| Compound | Space group | Case | Functional | WF [eV] |
|---|---|---|---|---|
| tetragonal Pd$_{25}$Ti$_5$Te$_8$ (001) surface | I4/m, no. 87 | - | PBEsol | 4.4 |
| orthorhombic Cr$_2$GeO$_6$ (100) surface | Cmmm, no. 65 | - | r2SCAN | 6.7 |
| Zr2WOs3 | R-3m | (01-15) surface | r2SCAN | 4.3 |
| Rb3Nb8O12 | I4/mmm | (001) surface | r2SCAN | 1.2 |
| tetragonal Au$_2$MoNb$_2$ (107) surface | I4/mmm, no. 139 | - | r2SCAN+rVV10 | 4.7 |
| tetragonal Ir$_2$MgO$_6$ (101) surface | P4$_2$/mnm, no. 136 | - | r2SCAN | 5.5 |
| ScGe2 | Cmcm | (130) surface | r2SCAN | 4.2 |
| monoclinic Zn$_2$PbAg$_3$O$_6$ (33-1) surface | C2/m, no. 12 | - | r2SCAN | 5.6 |
| hexagonal Ti$_3$Sc$_2$B$_2$C$_4$ (11-22) surface | P6$_3$/mmc, no. 194 | - | r2SCAN | 3.2 |
| Ti3Al7 | C2/m | (401) surface | r2SCAN | 4.4 |
| rhombohedral Nb$_4$Ta$_8$N$_{11}$ (10-11) surface | R-3m, no. 166 | - | r2SCAN | 5.0 |
| ScNiRh2B | P4/mmm | (212) surface, no spin | r2SCAN | 4.4 |